DFT results

Compound	Symmetry	Case	Method	Remark	Result
ZnSc<sub>2</sub>C	P6<sub>3</sub>/mmc, hexagonal	-	HSE06 hybrid DFT	-	near-Fermi-level density of states (DOS, window half-width ≈ 0.2 eV) 0.582 states/eV per atom
RuRhP	F-43m	-	HSE06 hybrid DFT	-	near-Fermi-level density of states (DOS, window half-width ≈ 0.2 eV) 0.597 states/eV per atom; avg. Fermi velocity v<sub>F</sub> 7.809 10⁵ m/s
BaAgZn2Ga	Imm2	at 1 GPa	AM05	-	near-Fermi-level density of states (DOS, window half-width ≈ 0.2 eV) 0.498 states/eV per atom
BiEr<sub>2</sub>Te	R-3m, rhombohedral	at 1.5 GPa	HSE06 hybrid DFT	-	near-Fermi-level density of states (DOS, window half-width ≈ 0.2 eV) 0.390 states/eV per atom; spin polarisation of the electronic states near the Fermi level -8.76 %; maximum spin magnetic moment on a single atom 3.017 μ_B
AlCuNi<sub>2</sub>	P4/mmm, tetragonal	-	SOGGA11	-	near-Fermi-level density of states (DOS, window half-width ≈ 0.2 eV) 0.326 states/eV per atom; avg. Fermi velocity v<sub>F</sub> 3.818 10⁵ m/s
ScTiCu<sub>4</sub>GeAl	P4/mmm, tetragonal	-	HSE06 hybrid DFT	-	near-Fermi-level density of states (DOS, window half-width ≈ 0.2 eV) 0.292 states/eV per atom
SnLu<sub>4</sub>C<sub>2</sub>Sb	P-6m2, hexagonal	-	r2SCAN meta-GGA	-	near-Fermi-level density of states (DOS, window half-width ≈ 0.2 eV) 0.272 states/eV per atom
Mo<sub>2</sub>TiTa	C2/m, monoclinic	keeping the TaWMo<sub>2</sub> lattice	optB88-vdW	-	near-Fermi-level density of states (DOS, window half-width ≈ 0.2 eV) 1.208 states/eV per atom; avg. Fermi velocity v<sub>F</sub> 4.337 10⁵ m/s
ScYC	P2/m, monoclinic	uniaxial [010] strain of +2.4%	SCAN	-	near-Fermi-level density of states (DOS, window half-width ≈ 0.2 eV) 0.774 states/eV per atom
GaPt<sub>2</sub>Sc	I-4m2, tetragonal	-	HSE06 hybrid DFT	-	near-Fermi-level density of states (DOS, window half-width ≈ 0.2 eV) 0.247 states/eV per atom; avg. Fermi velocity v<sub>F</sub> 8.462 10⁵ m/s
Y2Cu6B	Fm-3m	-	r²SCAN+rVV10	-	near-Fermi-level density of states (DOS, window half-width ≈ 0.2 eV) 0.661 states/eV per atom
ordered Zr<sub>0.5</sub>Ti<sub>0.5</sub>Te<sub>2</sub>	P2/m, monoclinic	-	HSEsol	doubtful	near-Fermi-level density of states (DOS, window half-width ≈ 0.2 eV) 0.234 states/eV per atom
A7 Sb	-	(10-10)-plane biaxial strain: -3%	DFT (PBEsol)	-	near-Fermi-level density of states (DOS, window half-width ≈ 0.2 eV) 0.132 states/eV per atom; strain energy 12.23 meV per atom; mean in-plane normal stress in the tension-positive convention -2.277 GPa
BiSnIn<sub>2</sub>Co	P3m1, trigonal	-	WC	-	near-Fermi-level density of states (DOS, window half-width ≈ 0.2 eV) 0.608 states/eV per atom
Ba2Al3Sn	Pmm2	-	DFT (PBEsol)	-	near-Fermi-level density of states (DOS, window half-width ≈ 0.2 eV) 0.551 states/eV per atom; Hill shear modulus 31.05 GPa; VRH Young's modulus 74.37 GPa; intraband plasma frequency ω<sub>p</sub> (isotropic average) 2.422 eV; bulk resistivity × MFP, directional mean 30.45 10⁻¹⁶ Ω m²; Poisson's ratio (Voigt–Reuss–Hill average) 0.198
NbTiSr<sub>2</sub>O<sub>6</sub>	I4/m, tetragonal	-	DFT (PBEsol)	-	near-Fermi-level density of states (DOS, window half-width ≈ 0.2 eV) 0.211 states/eV per atom; Hill shear modulus 77.65 GPa; VRH Young's modulus 203.5 GPa; elastic modulus C<sub>11</sub> 291.8 GPa; elastic modulus C<sub>12</sub> 111.7 GPa; elastic modulus C<sub>13</sub> 112.4 GPa
Y2PtAl	Amm2	on the lattice of La2PtAl	HSE06 hybrid DFT	-	near-Fermi-level density of states (DOS, window half-width ≈ 0.2 eV) 0.757 states/eV per atom; avg. Fermi velocity v<sub>F</sub> 3.927 10⁵ m/s
InTa<sub>3</sub>	Pm-3n, cubic	at 6 GPa	HSEsol+SOC	-	near-Fermi-level density of states (DOS, window half-width ≈ 0.2 eV) 1.123 states/eV per atom
LaSc3S4	Pm-3m	-0.75% biaxial strain in the (001) plane	DFT (PBEsol)	-	near-Fermi-level density of states (DOS, window half-width ≈ 0.2 eV) 0.542 states/eV per atom; strain energy 1.831 meV per atom; mean in-plane normal stress in the tension-positive convention -2.075 GPa
W<sub>3</sub>Mo<sub>2</sub>V	P4/mmm, tetragonal	-	DFT (PBEsol)	-	near-Fermi-level density of states (DOS, window half-width ≈ 0.2 eV) 0.484 states/eV per atom; Hill shear modulus 130.0 GPa; VRH Young's modulus 339.3 GPa; elastic modulus C<sub>11</sub> 505.3 GPa; elastic modulus C<sub>12</sub> 179.6 GPa; elastic modulus C<sub>13</sub> 181.8 GPa
MoZrHf<sub>2</sub>C<sub>4</sub>	Pmmm, orthorhombic	-	r2SCAN meta-GGA	doubtful: the average over energy may be far from the value at the Fermi level itself, and can even change the other way	near-Fermi-level density of states (DOS, window half-width ≈ 0.2 eV) 0.352 states/eV per atom
Ti4CuAg	P4/mmm	on the lattice of Ti4AuAg	HISS	-	near-Fermi-level density of states (DOS, window half-width ≈ 0.2 eV) 0.354 states/eV per atom
V<sub>2</sub>CGe	P6<sub>3</sub>/mmc, hexagonal	-	SG4	-	near-Fermi-level density of states (DOS, window half-width ≈ 0.2 eV) 0.664 states/eV per atom
TaNiCu4	F-43m	on the lattice of TaPtCu4	r2SCAN meta-GGA	-	near-Fermi-level density of states (DOS, window half-width ≈ 0.2 eV) 0.615 states/eV per atom
ordered Sr<sub>1.5</sub>Ca<sub>0.5</sub>Cu	P4/mmm, tetragonal	-	r2SCAN meta-GGA	-	near-Fermi-level density of states (DOS, window half-width ≈ 0.2 eV) 0.942 states/eV per atom; intraband plasma frequency ω<sub>p</sub> (isotropic average) 3.877 eV; in-plane Drude plasma frequency 3.806 eV; Drude plasma energy ħω_p along the c axis 4.016 eV; bulk resistivity × MFP, directional mean 16.25 10⁻¹⁶ Ω m²; ab-plane ρ × λ 15.61 10⁻¹⁶ Ω m²
SnSe	P3m1	on the lattice of GeSe	mBEEF	-	near-Fermi-level density of states (DOS, window half-width ≈ 0.2 eV) 0.114 states/eV per atom
In<sub>2</sub>V<sub>3</sub>TaC<sub>2</sub>	P3m1, trigonal	-	optB88-vdW	-	near-Fermi-level density of states (DOS, window half-width ≈ 0.2 eV) 0.707 states/eV per atom
Au<sub>2</sub>SrGeS<sub>2</sub>Se<sub>2</sub>	C2, monoclinic	keeping the SrAg<sub>2</sub>GeS<sub>2</sub>Se<sub>2</sub> lattice	r²SCAN+rVV10	-	near-Fermi-level density of states (DOS, window half-width ≈ 0.2 eV) 0.022 states/eV per atom
Si<sub>4</sub>C<sub>3</sub>Ge	Pmm2, orthorhombic	-	r2SCAN meta-GGA	-	near-Fermi-level density of states (DOS, window half-width ≈ 0.2 eV) 0.095 states/eV per atom
MoPt2-type Pt<sub>2</sub>W	-	uniaxial [100] strain of -1.5%	r²SCAN+SOC	-	near-Fermi-level density of states (DOS, window half-width ≈ 0.2 eV) 0.525 states/eV per atom; avg. Fermi velocity v<sub>F</sub> 5.684 10⁵ m/s; strain energy 4.399 meV per atom; uniaxial stress σ (positive in tension) -6.481 GPa
Zn4SSe3	Pmmm	-	SCAN+rVV10	-	near-Fermi-level density of states (DOS, window half-width ≈ 0.2 eV) 0.235 states/eV per atom
TiHf<sub>2</sub>Hg	P4/mmm, tetragonal	-	HSE06 hybrid DFT	doubtful	near-Fermi-level density of states (DOS, window half-width ≈ 0.2 eV) 0.661 states/eV per atom